Calculated properties

Q: What does HSE06 give for In substituting for P near the pseudomorphic In0.5Ga0.5As/InP(001) interface (d = 8.1 Å from interface 1 into InP, NN: 4 In) (remark: one site in one model; shallow levels aren't counted)?
A: The equilibrium trap charge state with the Fermi level at E_v of In0.5Ga0.5As is 1 e and the stable charge state for the Fermi level at the In0.5Ga0.5As conduction band minimum is -1 e.

Q: What does TASK give for a near-interface In vacancy at Al2O3 on cation-terminated In0.5Ga0.5As(001) (0.3 Å deep in In0.5Ga0.5As from its bottom cation-terminated (001) interface with Al2O3 (interface 2), site with 2 As and 3 O nearest neighbors) (remark: one site in one model; shallow levels aren't counted; the defect moves or rebonds away from this site; includes a wider rearrangement of the stack)?
A: The equilibrium trap charge state with the Fermi level at E_v of In0.5Ga0.5As is 1 e and the stable charge state for the Fermi level at the In0.5Ga0.5As conduction band minimum is -1 e.